With DFT-LDA, we obtain for layered hexagonal AlN alloyed with Zn and Zr (25% and 25% of the cation sublattice, respectively), flat layers imposed (no applied stress, one SQS realization with cell contents Al₂₄Zn₁₂Zr₁₂N₄₈) (remark: the same calculation in HSE06 missed its lab check) a theoretical electronic band gap (counting any defect levels) of 0.71 eV. With rev-vdW-DF2 with spin-orbit coupling, we obtain for parallel-stacked bilayer WSe₂ in AbA BcB registry (P = 8 GPa along the layer normal, ABC notation starting at the bottom, uppercase for anion sites) (remark: not checked against measurements) a theoretical electronic band gap of 0.78 eV. With DFT (r2SCAN), we obtain for polar orthorhombic (Pca21) ZrO2 with Lu on 6.25% of the cation sites and compensating vacancies on 1.56% of the O sites (stress-free, one quasi-random Zr30Lu2O63 cell) (remark: not checked against measurements) a theoretical electronic band gap (counting any defect levels) of 3.81 eV. With r²SCAN+rVV10, we obtain for tetragonal P42/nmc ZrO₂ containing 12.5 Y atoms per 100 cation sites and 3.12 compensating vacancies per 100 O sites (dopants successively filling adjacent cation sheets normal to the polar phase's [010] direction) (unstrained Zr₂₈Y₄O₆₂ supercell) (remark: not checked against measurements) a theoretical electronic band gap (counting any defect levels) of 4.40 eV. Calculations on BaZrO₃ in its ilmenite form (fully relaxed, space group R3̄) with HSE06 on r²SCAN+rVV10 geometries (remark: not checked against measurements; the ilmenite-type cell's phonons weren't tested) yield a theoretical electronic band gap of 5.91 eV. Calculations on a rutile-type TiO₂–SiO₂ superlattice with (001) interfaces (alternating 7 and 1 cation layers, stress-free, space group C2/m) with DFT (PBEsol) (remark: not checked against measurements) yield a theoretical electronic band gap of 1.79 eV. With HSE06 on r²SCAN+rVV10 geometries, we obtain for gadolinium-doped wurtzite GaN (8.33% of cation sites) (ε = -2% (biaxial), (0001) film, Ga₄₄Gd₄N₄₈ SQS supercell, collective wurtzite-to-wurtzite inversion via the layered-hexagonal geometry) (remark: 4f levels left out) a theoretical electronic band gap (at the transition state) of 2.92 eV. Calculations on rutile-phase TiO₂ containing 1 Al in place of Ti and 1 F in place of O per 8 formula units (film orientation: (001), biaxial strain: +2%, space group: Cm, configuration: lowest in energy found) with HSE06 on r²SCAN+rVV10 geometries (remark: not checked against measurements) yield a theoretical electronic band gap of 3.69 eV. With r²SCAN+rVV10, we obtain for a 5-layer stack of BN in Ab Bc Cb Ac Ca stacking (sites lettered from the bottom, anions in capitals) (remark: not checked against measurements) a theoretical electronic band gap of 4.73 eV. Calculations on Al-doped antipolar orthorhombic Pbca Hf₀.₅Zr₀.₅O₂ with 6.25% Al on the cation sites and 1.56% charge-compensating O vacancies on the O sites (epitaxially strained to the (111) plane of the polar phase at +2% biaxial strain, in its own lowest-energy orientation, single Hf₁₅Zr₁₅Al₂O₆₃ SQS) with HSE06 on r²SCAN+rVV10 geometries (remark: not checked against measurements) yield a theoretical electronic band gap (counting any defect levels) of 5.41 eV. Calculations on antipolar orthorhombic (Pbca) Hf0.5Zr0.5O2 with Gd on 6.25% of the cation sites and compensating vacancies on 1.56% of the O sites (clamped to the polar phase's (001) plane at +1% biaxial strain, in its own lowest orientation, one quasi-random Hf15Zr15Gd2O63 cell) with HSE06 on r²SCAN+rVV10 geometries (remark: not checked against measurements; 4f levels left out) yield a theoretical electronic band gap (counting any defect levels) of 5.06 eV. Calculations on the monoclinic polymorph of HfO₂ (space group P21/c) (lattice-matched to the polar phase's (001) plane under +1% biaxial strain, in its own preferred orientation by energy) with DFT (PBEsol) (remark: not checked against measurements) yield a theoretical electronic band gap of 4.00 eV. Calculations on t-Hf₀.₅Zr₀.₅O₂ (space group P42/nmc) with 12.5% Mo on the cation sublattice and 6.25% compensating cation vacancies per cation site (no applied stress, one SQS realization with cell contents Zr₁₄Hf₁₂Mo₄O₆₄) with hybrid DFT (HSE06) (remark: not checked against measurements; the tetragonal cell is distorted, and is tetragonal only on average) yield a theoretical electronic band gap (counting any defect levels) of 3.68 eV. Calculations on tetragonal P42/nmc HfO₂ co-doped with Sc on 12.5% of cation sites and F on 6.25% of anion sites (no applied stress, one SQS realization with cell contents Hf₂₈Sc₄O₆₀F₄) with DFT (r2SCAN) (remark: not checked against measurements; the tetragonal cell is distorted, and is tetragonal only on average) yield a theoretical electronic band gap (counting any defect levels) of 4.95 eV. With HSE06 on r²SCAN+rVV10 geometries, we obtain for a rutile cell of 8 TiO₂ formula units in which 2 Y and 1 W occupy Ti sites (Imm2 symmetry, lowest in energy of the configurations tested, relaxed at zero stress) (remark: not checked against measurements) a theoretical electronic band gap of 4.05 eV. Calculations on Mg-substituted wurtzite Al₀.₆₇Sc₀.₃₃N, 18.8% on cation sites, with 6.25% of N sites vacant to compensate (no applied stress, one SQS realization with cell contents Al₂₃Sc₁₆Mg₉N₄₅) with hybrid DFT (HSE06) (remark: this method missed its lab check) yield a theoretical electronic band gap (counting any defect levels) of 2.40 eV.